Computed values

[PET-OMAD-S (machine-learned potential)] Ga3NbTi4 (I4/mmm, no. 139): Hill-averaged shear modulus G_H = 29.63 GPa, Young's modulus (Voigt–Reuss–Hill average) = 82.28 GPa, elastic constant C11 = 197.6 GPa, elastic constant C12 = 48.57 GPa, elastic constant C13 = 119.0 GPa, elastic constant C33 = 138.3 GPa
[DFT-LDA] TeS2 (C2): Hill-averaged shear modulus G_H = 21.60 GPa, Young's modulus (Voigt–Reuss–Hill average) = 53.23 GPa, VRH Poisson's ratio = 0.232, longitudinal acoustic velocity (polycrystalline average) = 3.682 km s⁻¹, speed of sound (shear waves, polycrystal) = 2.174 km s⁻¹, Debye temperature Θ_D from the average sound velocity = 251.4 K
[PET-OMAD-S (machine-learned potential)] BiKSTe (R3m, no. 160): Hill-averaged shear modulus G_H = 17.93 GPa, Young's modulus (Voigt–Reuss–Hill average) = 44.95 GPa, elastic constant C11 = 58.39 GPa, elastic constant C12 = 16.40 GPa, elastic constant C13 = 19.10 GPa, elastic constant C33 = 47.97 GPa
[SevenNet-l3i5 (machine-learned potential)] In3Au3Ba (Pmmn, no. 59): Hill-averaged shear modulus G_H = 11.22 GPa, Young's modulus (Voigt–Reuss–Hill average) = 31.46 GPa, VRH Poisson's ratio = 0.402, longitudinal acoustic velocity (polycrystalline average) = 2.603 km s⁻¹, speed of sound (shear waves, polycrystal) = 1.054 km s⁻¹, Debye temperature Θ_D from the average sound velocity = 121.2 K
[PET-MAD-S 1.6 (machine-learned potential)] CsIF6 (cesium hexafluoroiodate(V)) (R-3, no. 148): Hill-averaged shear modulus G_H = 8.63 GPa, Young's modulus (Voigt–Reuss–Hill average) = 21.42 GPa, elastic constant C11 = 32.72 GPa, elastic constant C12 = 8.12 GPa, elastic constant C13 = 2.67 GPa, elastic constant C33 = 32.32 GPa
[PET-OMat-S+D3(BJ) (machine-learned potential)] MgBi2Te4 (R-3m): Hill-averaged shear modulus G_H = 22.90 GPa, Young's modulus (Voigt–Reuss–Hill average) = 58.53 GPa, elastic constant C11 = 75.65 GPa, elastic constant C12 = 26.72 GPa, elastic constant C13 = 32.68 GPa, elastic constant C33 = 60.71 GPa
[PET-OMat-S (machine-learned potential)] AgCo4Se8 (F-43m, no. 216): Hill-averaged shear modulus G_H = 14.87 GPa, Young's modulus (Voigt–Reuss–Hill average) = 40.88 GPa, elastic constant C11 = 74.07 GPa, elastic constant C12 = 44.67 GPa, elastic constant C44 = 14.98 GPa, VRH Poisson's ratio = 0.375
[PET-OMat-S+D3(BJ) (machine-learned potential)] ordered In0.2Al0.8As0.6Sb0.4 (Cm, no. 8): Hill-averaged shear modulus G_H = 31.12 GPa, Young's modulus (Voigt–Reuss–Hill average) = 79.84 GPa, VRH Poisson's ratio = 0.283, Vickers hardness (empirical model) = 4.699 GPa, longitudinal acoustic velocity (polycrystalline average) = 4.839 km s⁻¹, speed of sound (shear waves, polycrystal) = 2.663 km s⁻¹
[MACE-MPA-0 (machine-learned potential)] SnNb5 (Cmmm, no. 65): Hill-averaged shear modulus G_H = 50.53 GPa, Young's modulus (Voigt–Reuss–Hill average) = 138.5 GPa, VRH Poisson's ratio = 0.371, longitudinal acoustic velocity (polycrystalline average) = 5.338 km s⁻¹, speed of sound (shear waves, polycrystal) = 2.420 km s⁻¹, Debye temperature Θ_D from the average sound velocity = 306.0 K
[MACE-MPA-0 (machine-learned potential)] MgCdTeSe (Cc): Hill-averaged shear modulus G_H = 13.94 GPa, Young's modulus (Voigt–Reuss–Hill average) = 37.22 GPa, Γ-point frequency of the computational cell's topmost phonon branch = 254.0 cm⁻¹, ΔH_mix relative to MgCdSe2 (I-42d) and MgCdTe2 (I-42d) = 6.957 meV atom⁻¹, VRH Poisson's ratio = 0.335, longitudinal acoustic velocity (polycrystalline average) = 3.545 km s⁻¹
[MACE-MPA-0 (machine-learned potential)] Ta3ZrBa4O12 (R-3m, no. 166): Hill-averaged shear modulus G_H = 33.56 GPa, Young's modulus (Voigt–Reuss–Hill average) = 90.85 GPa, elastic constant C11 = 159.0 GPa, elastic constant C12 = 60.31 GPa, elastic constant C13 = 75.78 GPa, elastic constant C33 = 198.9 GPa
[MACE-MPA-0 (machine-learned potential)] Sc4TaPN4 (Immm): Hill-averaged shear modulus G_H = 130.5 GPa, Young's modulus (Voigt–Reuss–Hill average) = 317.0 GPa, Γ-point frequency of the computational cell's topmost phonon branch = 524.0 cm⁻¹, ΔH_mix relative to Sc4TaN5 (Immm) and Sc4TaP5 (Immm) = 145.3 meV atom⁻¹, VRH Poisson's ratio = 0.215, longitudinal acoustic velocity (polycrystalline average) = 7.744 km s⁻¹